Relaxed structures from a DFT study of Mo at the Σ3 (111)[1-10] symmetric tilt grain boundary in bcc W

They can include metastable forms and reference structures, such as a clean host or a free molecule. Learned potentials proposed many of the starting structures, and made any amorphous part.

A slab (MoW119), relaxed in r2SCAN with the first 20 atoms held:
120
Lattice="8.9633 0 0 4.4816 7.7624 0 0 0 39.32" pbc="T T F"
W 2.237 1.299 18.134
W 6.719 1.299 18.134
W 4.478 5.181 18.134
W 8.96 5.181 18.134
W 4.478 2.593 18.867
W 8.96 2.593 18.867
W 6.719 6.474 18.867
W 11.2 6.474 18.867
W 4.478 0.006 20.116
W 8.959 0.006 20.116
W 6.719 3.887 20.116
W 11.2 3.887 20.116
W 4.478 2.593 21.348
W 8.96 2.593 21.348
W 6.719 6.474 21.348
W 11.2 6.474 21.348
W 2.237 1.299 22.105
W 6.719 1.299 22.105
W 4.478 5.181 22.105
W 8.96 5.181 22.105
W 6.719 3.88 6.488
W 11.2 3.88 6.488
W 8.959 7.761 6.488
W 13.441 7.761 6.488
W 2.237 1.294 7.21
W 6.719 1.294 7.21
W 4.478 5.175 7.21
W 8.959 5.175 7.21
W 4.478 2.588 7.911
W 8.959 2.588 7.911
W 6.719 6.469 7.911
W 11.2 6.469 7.911
W 4.478 0.002 8.976
W 8.959 0.002 8.976
W 6.719 3.883 8.976
W 11.2 3.883 8.976
W 2.237 1.296 9.851
W 6.719 1.296 9.851
W 4.478 5.177 9.851
W 8.959 5.177 9.851
W 4.478 2.592 10.794
W 8.96 2.592 10.794
W 6.719 6.473 10.794
W 11.2 6.473 10.794
W 4.478 0.005 11.71
W 8.959 0.005 11.71
W 6.719 3.886 11.71
W 11.2 3.886 11.71
W 2.237 1.297 12.637
W 6.719 1.297 12.637
W 4.478 5.178 12.637
W 8.96 5.178 12.637
W 4.478 2.592 13.528
W 8.96 2.592 13.528
W 6.719 6.473 13.528
W 11.2 6.473 13.528
W 4.478 0.004 14.459
W 8.96 0.004 14.459
W 6.719 3.885 14.459
W 11.2 3.885 14.459
W 2.237 1.298 15.364
W 6.719 1.298 15.364
W 4.478 5.18 15.364
W 8.96 5.18 15.364
W 4.478 2.593 16.259
W 8.96 2.593 16.259
W 6.719 6.474 16.259
W 11.2 6.474 16.259
W 4.478 0.006 17.217
W 8.96 0.005 17.217
W 6.719 3.887 17.217
W 11.201 3.887 17.217
W 4.478 0.006 23.009
W 8.96 0.005 23.009
W 6.719 3.887 23.009
W 11.201 3.887 23.009
W 4.478 2.593 23.971
W 8.96 2.593 23.971
W 6.719 6.474 23.971
W 11.2 6.474 23.971
W 2.237 1.299 24.852
W 6.719 1.299 24.852
W 4.478 5.18 24.852
W 8.96 5.18 24.852
W 4.478 0.004 25.767
W 8.96 0.004 25.766
W 6.719 3.886 25.767
W 11.201 3.886 25.767
W 4.478 2.592 26.68
W 8.96 2.592 26.68
W 6.719 6.473 26.68
W 11.201 6.473 26.68
W 2.237 1.299 27.597
W 6.719 1.299 27.597
W 4.478 5.181 27.597
W 8.96 5.181 27.597
W 4.478 0.007 28.523
W 8.96 0.006 28.522
W 6.718 3.886 28.523
W 11.202 3.886 28.523
W 4.478 2.593 29.454
W 8.96 2.593 29.454
W 6.72 6.474 29.454
W 11.2 6.474 29.454
W 2.238 1.298 30.332
W 6.719 1.298 30.332
W 4.478 5.178 30.332
W 8.96 5.179 30.332
W 4.479 0.004 31.391
W 8.96 0.004 31.385
W 6.72 3.885 31.39
W 11.201 3.885 31.39
Mo 4.478 2.591 32.095
W 8.96 2.59 32.097
W 6.719 6.473 32.097
W 11.202 6.473 32.097
W 2.242 1.299 32.819
W 6.715 1.299 32.819
W 4.479 5.174 32.819
W 8.96 5.178 32.822
